Formula & Space group & Case & Functional & Remark & Result \\
\hline
magnesium mercury telluride (MgHgTe$_2$) & I-42d, #122 & Li incorporated on the Hg sublattice & HSE06 & further charges may be stable & (-/+) level relative to the valence band maximum 0.11 eV; (-/+) level's depth below the conduction band minimum 1.52 eV \\
magnesium cadmium zinc telluride (Mg$_2$CdZn$_2$Te$_5$) & I-4m2, #119 & - & r2SCAN+rVV10 & - & energy above the ground-state hull 15 meV/atom; atomisation energy per atom 2.80 eV atom⁻¹; calculated density 4.91 g cm⁻³; DFT+SOC formation energy -0.705 eV atom⁻¹ \\